Simulation summary

According to r2SCAN+rVV10, the reaction In-O + H2S → In-SH + H-O of one molecule with one In-O bond in amorphous InGaZnO4 (at one 2.12 Å bond picked as typical, with the attacked In bonded to 5 O, and the leaving O to 4 In at angles of 90°, 99° and 117° to the bond, before the molecule comes) (remark: a learned potential made the glass) has a net atomic charge on the attacked In (Bader) of 1.87 e and a partial charge (Bader) on the leaving O of -1.26 e.